DFT results

r²SCAN+SOC predicts that the (110) facet of CuMoTi2 [P4/mmm, tetragonal] (film thickness 6.7 Å) has a density of states within about 0.2 eV of the Fermi level of 0.897 states/eV per atom.
HSE06 hybrid DFT predicts that a neutral interstitial hydrogen atom (H_i) in KNbO4Rb2 [I-42m, tetragonal] (relative to the pure elements, supercell of 32 atoms) (remark: doubtful: it includes the strain energy of another functional's geometry) has a formation energy of 1.63 eV.
PBEsol+DMFT gives TaFeB4 [P6/mmm] a largest lasting moment of a d shell in the paramagnet of 0.222 μB and a largest instantaneous moment of a d shell of 1.645 μB.
PBEsol+DMFT predicts that W4CoCuAl10 [P4/mmm] has a largest lasting moment of a d shell in the paramagnet of 1.147 μB and a largest instantaneous moment of a d shell of 1.670 μB.
PET-OMat-S (machine-learned potential) predicts that the (001) facet of Nb11W [Immm, orthorhombic] (film thickness 9.8 Å) has a surface energy of 2.23 J/m2.
MACE-MPA-0 (machine-learned potential) gives Zr substituting for Nb in Sr2InNbO6 [P21/c] (1 in 4) a substitution energy of -0.37 eV.
r²SCAN+D3(BJ) predicts that NbPtS4Se2Ta [Cm, monoclinic] has a formation energy of -0.98 eV/atom.
TASK predicts that the (100) facet of RhSnY2 [P21/m, monoclinic] (film thickness 17.4 Å) has a density of states within about 0.2 eV of the Fermi level of 0.523 states/eV per atom.
r2SCAN meta-GGA gives the (001) facet of Au2Ca5 [C2/c, monoclinic] (film thickness 3.8 Å) a calculated band gap of 0.00 eV.
DFT-LDA gives a cobalt-for-germanium substitution (Co_Ge) in orthorhombic GeMgN2 [Pna21, orthorhombic] (25% Co doping) a calculated gap between filled and empty levels of 0.000 eV.
HSE06 hybrid DFT predicts that the (001) facet of TiW2 [I4/mmm, tetragonal] (film thickness 9.5 Å) has a density of states within about 0.2 eV of the Fermi level of 1.119 states/eV per atom.
r²SCAN+D3(BJ) predicts that NbSeSn2Te7Zr [Pm, monoclinic] has a density of 6.231 g/cm³, a mean distance to the nearest neighbour of 2.807 Å, a lattice constant a of 7.291 Å, a lattice constant b of 3.863 Å, a lattice constant c of 13.19 Å and a β of the conventional cell of 90.58 °.